{"formula": "orthorhombic V17Mn3Si12", "sg": "Amm2", "xc": "DFT-r2SCAN", "closest Mn–Mn contact distance [Å]": 2.35, "closest Si–Si contact distance [Å]": 2.35, "distance between the nearest vanadium and manganese atoms [Å]": 2.35, "distance between the nearest manganese and silicon atoms [Å]": 2.42, "distance between the nearest vanadium and silicon atoms [Å]": 2.45}
{"formula": "tetragonal Y2Sc2Ge2C", "sg": "I4/mmm", "xc": "DFT-r2SCAN", "E_f [eV per atom]": -1.01}
{"formula": "hexagonal Ca3AuIn3Sn2", "sg": "P-62m", "xc": "DFT-r2SCAN", "⟨q_Bader⟩(Ca) [e]": 1.38, "⟨q_Bader⟩(Au) [e]": -1.38, "⟨q_Bader⟩(In) [e]": -0.03, "⟨q_Bader⟩(Sn) [e]": -1.34}
{"formula": "rhombohedral GaVF6", "sg": "R-3", "xc": "DFT-HSE06", "largest magnitude of the magnetisation integrated over one V-centred atomic sphere [Bohr magnetons]": 1.56}
{"formula": "C8H24Ge4MnN2S10", "sg": "I-4", "xc": "r2SCAN+rVV10", "⟨q_Bader⟩(N) [e]": -1.08, "⟨q_Bader⟩(H) [e]": 0.08, "⟨q_Bader⟩(Mn) [e]": 1.24, "⟨q_Bader⟩(Ge) [e]": 1.42, "⟨q_Bader⟩(C) [e]": 0.23, "⟨q_Bader⟩(S) [e]": -0.85}
{"formula": "orthorhombic Hf3Ti2Rh3", "sg": "Immm", "xc": "DFT-r2SCAN", "highest spin moment in any atom-centred sphere [Bohr magnetons]": 0.60}
{"formula": "orthorhombic Ba2Pu2O7", "sg": "Imma", "xc": "r2SCAN+U", "barium 5p occupation number per atom": 5.9, "centre of gravity of the occupied Ba 5p states with respect to the top of the valence band [eV]": -11.16, "plutonium 6d occupation number per atom": 1.6, "centre of gravity of the occupied Pu 6d states with respect to the top of the valence band [eV]": -3.37, "plutonium 5f occupation number per atom": 4.6, "centre of gravity of the occupied Pu 5f states with respect to the top of the valence band [eV]": -1.88}
{"formula": "orthorhombic Ba7BiSe5", "sg": "Cmcm", "xc": "r2SCAN+rVV10", "average volume per atom [Å³ per atom]": 38.9}
{"formula": "monoclinic FeSi", "sg": "C2/m", "xc": "DFT-r2SCAN", "elastic stiffness constant C11 [GPa]": 433, "elastic stiffness constant C12 [GPa]": 114, "elastic stiffness constant C13 [GPa]": 121, "elastic stiffness constant C22 [GPa]": 211, "elastic stiffness constant C23 [GPa]": 145, "elastic stiffness constant C33 [GPa]": 309}
{"formula": "trigonal AsTe", "sg": "P-3m1", "xc": "r2SCAN+rVV10", "plasma energy ħω_p [eV]": 0.90, "rms electron group velocity at E_F [×10⁵ m/s]": 4.31, "bulk resistivity × electron mean free path [×10⁻¹⁶ Ω m²]": 282, "ħω_p,min [eV]": 0.58, "plasma frequency along the direction where it is highest [eV]": 1.02, "resistivity scaling figure of merit ρλ for the best axis [×10⁻¹⁶ Ω m²]": 224}
{"formula": "triclinic Na6MnF12", "sg": "P-1", "xc": "DFT-HSE06", "calculated E_gap [eV]": 2.18}
{"formula": "Sc5MgIn3", "sg": "P63/mcm", "xc": "DFT-r2SCAN", "avg. Bader vol. (Sc) [Å^3]": 14.2, "avg. Bader vol. (Mg) [Å^3]": 10.4, "avg. Bader vol. (In) [Å^3]": 40.8}
{"formula": "Co2Pt3Cu", "sg": "P4/mmm", "xc": "DFT-r2SCAN", "spontaneous magnetization [T]": 0.75, "spin polarization at the Fermi level [%]": -53}
{"formula": "monoclinic RuRh2Pt6", "sg": "C2/m", "xc": "DFT-r2SCAN", "average volume per atom [Å³ per atom]": 14.8}
{"formula": "PdAuZn2", "sg": "P4/mmm", "xc": "DFT-r2SCAN", "density of states at the Fermi energy [per eV per atom]": 0.32}
{"formula": "monoclinic Rb2Np2SnSe6", "sg": "C2/m", "xc": "r2SCAN+rVV10 shifted to the HSE06 gap", "n_∞": 2.52, "high-frequency relative permittivity": 6.33, "index of refraction n for 589 nm light": 2.61, "static electronic birefringence": 0.408, "birefringence Δn at 589 nm": 0.409, "direct absorption edge (α = 1 μm⁻¹) [eV]": 1.46}
{"formula": "Ti5Sb3", "sg": "P63/mcm", "xc": "DFT-r2SCAN", "total magnetic moment per atom [Bohr magnetons per atom]": 0.21}
{"formula": "rhombohedral NaSeH", "sg": "R3m", "xc": "r2SCAN shifted to the HSE06 gap", "direct absorption edge (α = 1 μm⁻¹) [eV]": 3.57, "calculated onset energy in excess of the band gap E_g [eV]": 0.02, "direct absorption edge (α = 10 μm⁻¹) [eV]": 4.49, "optical absorption coefficient for vertical transitions at a wavelength of 589 nm [per μm]": 0.00, "ideal solar cell efficiency η (thickness L = 0.5 μm, direct absorption) [%]": 1.0}
{"formula": "C4H4N4O", "sg": "P21/c", "xc": "r2SCAN+rVV10", "electron DOS effective mass [m_0]": 11, "electron effective density of states (Nc) at room temperature [cm^-3]": 9.5e+20, "energy separation between the two lowest conduction bands [eV]": 0.00, "valence-band hole effective mass [m_0]": 15, "hole density-of-states effective mass [m_0]": 15, "effective density of states in the valence band at room temperature [cm^-3]": 1.5e+21}
{"formula": "trigonal Na2SnAs2Se6", "sg": "P-3", "xc": "DFT-HSE06", "calculated E_gap [eV]": 0.98}
{"formula": "SmBiW2O9", "sg": "Pnma", "xc": "DFT-r2SCAN", "remark": "4f levels left out", "calculated E_gap [eV]": 3.50}
{"formula": "orthorhombic Li2MnP4O12", "sg": "Pnma", "xc": "r2SCAN+U shifted to the HSE06 gap", "direct absorption edge (α = 1 μm⁻¹) [eV]": 7.09, "calculated onset energy in excess of the band gap E_g [eV]": 1.35, "direct absorption edge (α = 10 μm⁻¹) [eV]": 8.48, "optical absorption coefficient for vertical transitions at a wavelength of 589 nm [per μm]": 0.00, "ideal solar cell efficiency η (thickness L = 0.5 μm, direct absorption) [%]": 0.0}
{"formula": "SrRh2Ga3", "sg": "P6/mmm", "xc": "DFT-r2SCAN", "imaginary dielectric function ε_2 (interband only) at 0.5 eV": 60, "imaginary dielectric function ε_2 (interband only) at 0.75 eV": 37, "imaginary dielectric function ε_2 (interband only) at 1 eV": 29, "imaginary dielectric function ε_2 (interband only) at 1.25 eV": 16, "imaginary dielectric function ε_2 (interband only) at 1.5 eV": 11, "imaginary dielectric function ε_2 (interband only) at 2 eV": 9.1}
{"formula": "orthorhombic YRh2P", "sg": "Cmcm", "xc": "DFT-r2SCAN", "⟨q_Bader⟩(Y) [e]": 1.79, "⟨q_Bader⟩(Rh) [e]": -0.70, "⟨q_Bader⟩(P) [e]": -0.40}
{"formula": "rhombohedral ordered Rb0.625K0.375H", "sg": "R-3m", "xc": "r2SCAN+rVV10", "average electron effective mass [m_0]": 0.53}
{"formula": "monoclinic SrGe2O5", "sg": "C2/c", "xc": "DFT-r2SCAN", "⟨q_Bader⟩(Sr) [e]": 1.65, "⟨q_Bader⟩(Ge) [e]": 2.51, "⟨q_Bader⟩(O) [e]": -1.33}
{"formula": "monoclinic RbAuBi2", "sg": "P2/m", "xc": "DFT-HSE06", "calculated fundamental gap including spin–orbit effects [eV]": 0.00}
{"formula": "Sr3Sc2ZrAs6", "sg": "C2/m", "xc": "r2SCAN+rVV10", "avg. Bader vol. (Sr) [Å^3]": 19.1, "avg. Bader vol. (Sc) [Å^3]": 11.5, "avg. Bader vol. (Zr) [Å^3]": 14.7, "avg. Bader vol. (As) [Å^3]": 34.1}
{"formula": "orthorhombic Ba4Zn3Ge", "sg": "Pmm2", "xc": "DFT-r2SCAN", "worst-axis ρ_0λ [×10⁻¹⁶ Ω m²]": 162, "degree of spin polarization of the current [%]": 3}
{"formula": "trigonal CoSn4", "sg": "P3121", "xc": "DFT-r2SCAN", "bare conduction-electron plasma energy E_p [eV]": 1.85, "smallest principal Drude plasma energy ħω_p [eV]": 1.37, "lowest-energy plasmon [eV]": 14.48, "α_s (opaque sample) [%]": 35, "luminous transmittance T_lum for a 10 nm thin film [%]": 9, "spectral extent of optical hyperbolicity [eV]": 0.00}
{"formula": "tetragonal RaFe2CmO5", "sg": "P4/mmm", "xc": "r2SCAN+U", "absolute value of the spin moment μ_S at the Fe site (SOC included) [Bohr magnetons]": 3.67, "magnitude of the Cm spin magnetic moment with spin-orbit coupling [Bohr magnetons]": 6.34}
{"formula": "CeIrSi3", "sg": "I4mm", "xc": "DFT-r2SCAN", "remark": "metallic, and in good metals electrons carry most of the heat", "bulk-to-shear modulus ratio": 1.82, "v_l [km/s]": 5.34, "shear wave velocity [km/s]": 3.01, "average elastic wave velocity v_m [km/s]": 3.35, "T_Debye [K]": 383, "glass limit of κ_lat [W m-1 K-1]": 0.93}